DFT results

| Crystal | Space group | Case | Theory | Remark | Result |
|---|---|---|---|---|---|
| LaScNi2Si2 | P-3m1 | (11-20) face, film thickness 6.2 Å | r2SCAN | - | work function φ 3.8 eV |
| NiCu5 | Amm2 | (0 1 0) face, film thickness 6.3 Å | HSE06 | doubtful: it includes the strain energy of another functional's geometry | specific surface energy 1.6 J/m^2 |
| CdZn4Se3Te2 | Imm2 | - | PBEsol | - | theoretical smallest direct gap 0.718 eV |
| CdI2-type hafnium(IV) telluride | - | substitutional Sb on the Hf site (SbHf), 1 of 9 replaced | rev-vdW-DF2 | doubtful | density of electronic states g(E) within roughly 0.4 eV on either side of the Fermi level 0.278 states/eV per atom |